Computed values

formula & symmetry & system & theory & remark & result \\
\hline
AlZn & P4/nmm & neutral oxygen interstitial, in the aluminum-rich limit, using a cell of 32 atoms & SevenNet-0 (machine-learned potential) & - & ΔE_f -3.20 eV \\
GaRh4Sc3 & R-3m & silicon-on-gallium substitution, substitution level 1/4 & MACE-MPA-0 (machine-learned potential) & - & energy of substitution 0.15 eV \\
AuC2K & P4/mmm & mercury-on-gold substitution, substitution level 1/8 & r²SCAN & doubtful & energy of substitution 1.46 eV \\
AlCrIn2O6 & R3 & - & SevenNet-l3i5 (machine-learned potential) & - & second-order elastic constant C44 82.28 GPa; ν_H 0.291; isotropic aggregate V_P 6.799 km/s; transverse sound velocity v_t of the polycrystalline aggregate 3.693 km/s; Θ_D (elastic) 550.8 K \\